First-principles data

Q: What does r²SCAN0 give for pyrochlore Cd₂Re₂O₇?
A: The spin magnetic moment of Re is 0.99 μ_B.